DFT results

* Cl1 I2 Rb1 Sr1 (space group #123): HSE calculated least direct gap 4.87 eV, calculated band gap with spin-orbit coupling 4.41 eV, calculated least direct gap with spin-orbit coupling 4.53 eV
* cesium potassium indium fluoride CsK<sub>2</sub>In<sub>3</sub>F<sub>12</sub> (space group #166): r²SCAN calculated least direct gap 5.45 eV